Within MS0, MgHfRhGa (F-43m) is found to have a density of states within about 0.4 eV of the Fermi level of 0.433 states/eV per atom.

Ca2Pd3AuGa4 (#21) was studied in OFR2, where its density of states within about 0.4 eV of the Fermi level equals 0.497 states/eV per atom.